DFT results

crystal; symmetry; system; theory; remark; theoretical band gap Eg [eV]; observed
BaSr3O8; Fmmm; -; RS-DDH; -; 5.33; -
Pb4SSe2Te; F222; +3% biaxial strain in the (110) plane, other dimensions held; MS1; -; 0.35; -
LuAgMo2O8; P-3m1, no. 164; at 20 GPa; PBEsol; -; 2.20; LuAgMo2O8 (scheelite-type, I41/a) at ambient pressure: band gap = 3.08 eV
Ga6PAs5; R3, no. 146; -; PBE0; -; 2.14; -
Ba2TiTaO6; Fm-3m; at 1.5 GPa; PBEsol+DMFT; -; 0.00; -
Na2CN2; C2/m; +1% biaxial strain in the (001) plane; SCAN0; doubtful: the differences between the cells may be largely numerical noise or rounding; 5.15; -
ordered MnGe0.5Sn0.5; P4/mmm, no. 123; on the lattice of Mn2GeAl; PBEsol+SOC; -; 0.00; -
sanmartinite (zinc tungsten oxide); -; -; HSE12; -; 4.92; -
TeSeO4; Ima2, no. 46; -1.5% biaxial strain in the (100) plane; DD-r2SCANH; -; 4.68; -
Rb2CuBr7; I4/mmm; -; HSE06; -; 1.31; -
K4CuAgSbBi; Cm, no. 8; +1.5% uniaxial strain along [001], other dimensions held; ωB97X; -; 5.22; -
MoGa6; Fm-3m; -; HSE06; -; 0.00; -
MnGe7SeTe7; Cm; -; PBEsol0; -; 1.31; -
Ni4Cu3; I4/mmm; -; PBEsol; -; 0.00; -
Mg2PbZnTe4; Cm; -; MGGAC; -; 1.73; -
InSeS; C2/m, no. 12; -; LDA; -; 0.42; -
ordered OsAsTe0.5Se0.5; P-1, no. 2; -; HSE06; -; 1.78; -
pyrochlore bismuth tin oxide; -; +1% biaxial strain in the (110) plane; DD-r2SCANH; -; 4.25; unstrained Bi2Sn2O7 (phase not stated): optical gap = 2.75 eV (Tauc plot, hydrothermal powder, UV-vis diffuse reflectance)
In5GaAs2Sb4; Pm, no. 6; +1% uniaxial strain along [010]; HSE06; -; 0.00; -
Nb4Ni3; P6/mmm, no. 191; on the lattice of Nb4Au3; r2SCAN+rVV10; -; 0.00; -
Zr2WSi2; P4/mbm, no. 127; -; vdW-DF; -; 0.00; -
ordered PtSe1.6Te0.4; P3m1, no. 156; -; LDA; -; 0.00; -
Hf2Ti7C6; P1; -; PBEsol; -; 0.00; -
HfOCl2; R3m, no. 160; at 0.5 GPa; r²SCAN; -; 3.41; -